Calculations on the third transition state in the aqueous cleavage of the Ge-O bond of Ge(GeH3)(OH)2-OGeH3 (a cluster model of germanium's native oxide) by HF (3 further explicit waters, etchant at 1 mol/L, associative path; at this point: H transfer) with B3LYP-D4/C-PCM yield a Ge–O_LG distance (LG: leaving group) of 1.866 Å and a magnitude of the imaginary vibrational frequency of 540 cm-1.
Calculations on Co(acac) adsorbed on Co/Si-terminated CoSi2(110) (acac: acetylacetonate) with rev-vdW-DF2 yield a Bader charge on the adsorbate (net) of -1.80 e, a ΔΦ (after minus before adsorption) at one adsorbate per 1.21 nm² of -0.49 eV and a top harmonic vibrational frequency of the adsorbed species of 3040 cm-1.
With r²SCAN+rVV10//rev-vdW-DF2, we obtain for the reaction Si2H6* → SiH3SiH2* + H* on Ni/Si-terminated NiSi(111) precovered with 1.9 Me-amd per nm² (1.54 nm² cell, Me-amd: N,N'-dimethylacetamidinate) (remark: not checked against measurements; an adsorbed state may be short-lived; the layer rearranges into a higher form than its reference, and a lower one may exist; the search may have missed a lower arrangement of the layer) an energy of reaction with all species adsorbed separately of -1.16 eV.
With r2SCAN meta-GGA, we obtain for the Al-N pair (Al(Si)–N(Si)) in c-elemental silicon (M_tot = 0 μ_B at q = 0, M_tot = 1 μ_B at q = -1) (remark: such values missed their lab check) an emission FWHM at 0 K for hole capture in charge state -1 of 0.08 eV.
With r²SCAN+rVV10, we obtain for free-standing ZrO2(111) (cubic P-43m parent phase, thickness of 5 cation layers) (ε = -4.5% (in-plane biaxial), bare faces, constrained to its symmetry) (remark: not checked against measurements; keeps its phase only while its symmetry is held) a σ_surf along the 6.89 Å cell vector (tension-positive convention) of 4.99 N/m, a surface stress f⊥ (perpendicular to the 6.89 Å cell edge, positive for tension) of 4.97 N/m and a surface shear stress magnitude along the 6.89 Å cell vector of 0.01 N/m.
Calculations on a 2-atom Au cluster on α-cristobalite SiO2(101) with 2.4 OSiMe3 and 2.4 OH per nm² (lowest form found, unreacted with the surface) with r²SCAN+rVV10 (remark: this method missed its lab check; may include a change of the surface itself; an atom lies within the surface) yield an island binding energy per atom with respect to well-separated adatoms (> 0 if bound) of 1.45 eV, an adatom detachment energy (one atom, final state an isolated adatom) of 2.90 eV, a formation energy per atom with respect to bulk metal of 1.69 eV and a cohesive energy per atom of the adsorbed cluster, including its bonding to the surface, vs. free atoms (positive = bound) of 2.13 eV.
With transition-state theory on HSE06-D3(BJ)//r²SCAN+rVV10 with a ωB97M-V cluster correction, we obtain for the etch step (*Ge)(*Si)(*SiH)GeF + HF(g) → (*Ge)(*SiH)GeF2 + *SiH (HF breaking the Ge-Si back bond) on (100) surface of Si0.5Ge0.5 in the 2×1 reconstruction with one H at each end of every dimer (reactive Ge (initial bond lengths to F, Si, Si, Ge of 1.77, 2.40, 2.46, 2.44 Å), scission of the 2.40 Å bond, 1.22 nm² supercell) (remark: r2SCAN+rVV10 missed its lab check on barriers; one random arrangement of the alloy) a log10 of the rate of passage through the TS in s⁻¹ per free site from the gas-phase reactant at 1 Torr and 25 °C of -22.4, a log10 of the rate of passage through the TS in s⁻¹ per free site from the gas-phase reactant at 1 Torr and 250 °C of -11.5, a log10 of the rate of passage through the TS in s⁻¹ per free site from the gas-phase reactant at 1 Torr and 600 °C of -5.6, a log10 of the rate constant in s⁻¹ for passage from the adsorbed state through the TS at 25 °C of -20.8, a log10 of the rate constant in s⁻¹ for passage from the adsorbed state through the TS at 250 °C of -6.6 and a log10 of the rate constant in s⁻¹ for passage from the adsorbed state through the TS at 600 °C of 1.1.
Calculations on a surface Rh atom (bonded to 9 Rh, and to C of the adsorbate; 0.1 Å above the adsorbate-free surface's top heavy atom) beside intact adsorbed CoCp2 on bare Rh(111) (coverage 1.01 per nm²) with r²SCAN+rVV10 (remark: partly dissociated, with a bond stretched by over 18%; includes a rearrangement of the slab) yield a length of the shortest rhodium–rhodium bond of 2.65 Å, a Rh-Rh bond length (max) of 2.76 Å and a d(Rh–C_ads) of 2.10 Å.
Calculations on a free-standing (110) film of 6 cation layers cut from rutile (P42/mnm) TiO2 (2×1 cell, bare, doped with 1 Zr for Ti per 38 Å² cell, dopants in the second cation layer) with PBEsol on r²SCAN+rVV10 geometries (remark: not checked against measurements) yield a solution energy (taking up monoclinic ZrO2 and giving off rutile TiO2) of 0.596 eV per Zr and a ΔE_vac(doped) − ΔE_vac(undoped) with ΔE_vac taken as dopant-side face minus far face of 0.22 eV.
Calculations on a Si atom (bonded to 1 O at 1.69 Å and 3 Si at 2.35 to 2.36 Å; 1.7 Å from the defect's centre; 0.7 Å into the Si from the interface) at a regular Si-Si bond with added F (charge -1; 0.3 Å into the amorphous SiO2 from the interface) in a stack of Si(001) with an overlayer of SiO2 with r²SCAN ΔSCF on HSE06 geometries (remark: atoms' shifts narrowly missed their lab check; one small model of the interface; the passivant doesn't stay bonded at the defect; the frozen core made Si's shifts 12% too large in test molecules) yield a Si 2p CLS vs. the same atom with the defect absent of -0.41 eV.
Calculations on N in an interstitial position (N(i)) in ZB gallium monoarsenide (lowest-energy structure taken separately for each charge) with r2SCAN meta-GGA yield a lowest eigenvalue of the elastic dipole tensor in charge state 0 (positive for lattice expansion) of -3.0 eV, an intermediate eigenvalue of the elastic dipole tensor in charge state 0 (positive for lattice expansion) of 6.6 eV and a maximum eigenvalue of the elastic dipole tensor Pij for q = 0 (positive = expansive) of 11.8 eV.
Calculations on a P atom occupying a Se lattice site (P(Se)) in zinc-blende ZnSe (space group F-43m, cubic) (M_tot = 0 μ_B at q = +1, M_tot = 1 μ_B at q = 0) with HSE06 hybrid DFT (remark: one vibration describes it poorly; from an extrapolated curve; such barriers missed their lab check, and real ones can be far lower) yield a classical thermal barrier for hole capture from the 1D configuration-coordinate model, starting charge state 0 of 0.41 eV.
Calculations on the La-vacancy pair (La(Zr)–V(O)) in hafnium zirconate (space group Pc, monoclinic) (on the O sublattice with 1 Hf and 2 Zr neighbours, average bond length 2.11 Å, total magnetization 1 μB for q = +2 and 0 μB for q = +1) with r2SCAN meta-GGA (remark: one charge would lose its carrier to a band; the host also self-traps holes; from an extrapolated curve; such barriers missed their lab check, and real ones can be far lower) yield a classical thermal barrier for hole capture from the 1D configuration-coordinate model, starting charge state +1 of 0.30 eV and a Marcus activation energy for hole capture by the defect in charge state +1 of 0.31 eV.
Calculations on layered hexagonal GaN co-doped with 8.33 cat% Be and 8.33 cat% Si, held flat (zero stress, one Ga40Be4Si4N48 special quasirandom structure (SQS)) with DFT (PBEsol) (remark: not checked against measurements) yield a cell length a of 3.243 Å and a cell length c of 4.711 Å.
With PBEsol on r²SCAN geometries, we obtain for an excess K atom in non-crystalline Sc2O3 (charge state q = +1, electron chemical potential at midgap, average over the cells' most stable sites) (remark: not checked against measurements; a learned potential made the glass) a solution energy with respect to elemental bulk K of -0.91 eV and an insertion energy relative to an isolated K atom of -1.84 eV.
Calculations on an excess La atom in non-crystalline Ta2N (relaxation started from the biggest holes in the network, averaged over sites) with r2SCAN meta-GGA (remark: this method missed its lab check; a learned potential made the glass; other atoms move most in some hops; single hops understate the barrier to diffusion) yield an Em of the easiest single hop of 2.06 eV.
Calculations on orthorhombic antipolar ZrO2 (space group No. 61, Pbca) containing scandium on 12.5% and molybdenum on 6.25% of its cation sites (zero stress, one Zr26Sc4Mo2O64 special quasirandom structure (SQS)) with DFT (PBEsol) (remark: not checked against measurements) yield a shortest edge length of the pseudo-cubic unit cell of 5.005 Å, an intermediate pseudocubic lattice constant of 5.055 Å and a largest of the three pseudocubic cell lengths of 5.230 Å.
With BEEF-vdW on rescaled rev-vdW-DF2 geometries, we obtain for Ga substituting for one Al atom at a depth of 2.9 Å in Al-terminated NiAl(100) (remark: the same calculation in rev-vdW-DF2 missed its lab check on pure metals) an impurity segregation energy, E(this site) − E(same site type 5.7 Å deep) of -0.01 eV.
Calculations on gaseous Y(iPr-fmd)2 (name: bis(N,N'-diisopropylformamidinato)yttrium) with binary-encounter-Bethe (BEB) theory on G0W0 levels//ωB97X-D3(BJ) (remark: not checked against measurements) yield a peak electron-impact TICS of 55.3 Å² and an electron impact energy at maximum σ_ion of 71 eV.
With LAK on r²SCAN geometries, we obtain for a Zn atom (bonded to 4 O and 1 H; to 4 O without the defect; 1.78 Å from the defect) at interstitial H (charge -1; as H on metal; nearest metals Zn at 1.8 Å, Zn at 1.8 Å, Zn at 2.6 Å, Zn at 2.8 Å and Zn at 2.8 Å) in amorphous ternary oxide containing gallium and zinc in a mole ratio of 1 to 5 (remark: such values missed their lab check; a learned potential made the glass; usually not the lowest form at this charge) an electric quadrupole interaction constant C_Q(⁶⁷Zn) of 18.4 MHz.
Calculations on the second transition state in the aqueous cleavage of the Ge-N bond of GeF3-NH2 (a cluster model of the oxidised surface of a nitride of Ge) by OH⁻ (3 further explicit waters, etchant at 1 mol/L, associative path; at this point: Ge-O forms) with ωB97M-V/SMD//B3LYP-D4 yield a Wiberg bond order between the central Ge and the leaving N of 0.77, an IAO-derived charge of the germanium center of 1.77 e, an IAO charge on the leaving N of -0.94 e and a Wiberg bond order of the Ge–O bond being formed of 0.10.
With HSE06 on r²SCAN+rVV10 geometries, we obtain for perovskite BaZrO3 with 1 Al for Zr and 1 Nb for Zr in 8 formula units (lowest arrangement found, stress-free, space group Pm-3m) (remark: not checked against measurements) a theoretical energy gap of 3.98 eV.
With BEEF-vdW on rev-vdW-DF2 geometries, we obtain for an ordered monolayer of the alcohol C10H5F17O (R-OH → RO* + H*, R = 1H,1H,2H,2H-perfluorodecyl, H* on a surface anion) on TiO2(101) (anatase, clean surface) (surface density 3.45 molecules per nm², 2 in each cell) (remark: this kind of calculation missed its lab check; such changes were mostly too negative; protons moved, so the layer isn't quite the equation's product) a Φ_coated − Φ_uncoated (step in E_vac at zero band bending) of -0.80 eV.
With HSE06 + transition-state theory with r²SCAN prefactors, we obtain for the chlorine-on-oxygen substitutional defect in InGaZnO4 (amorphous) (site average) (remark: a learned potential made the glass; not checked against measurements; a lower hop is often missed; one hop doesn't show how mobile it is) a log10 of the Cl jump frequency per second via the lowest-barrier path, q = +1, at 100 °C of -10.0, a log10 of the Cl jump frequency per second via the lowest-barrier path, q = +1, at 250 °C of -3.4 and a log10 of the Cl jump frequency per second via the lowest-barrier path, q = +1, at 400 °C of 0.3.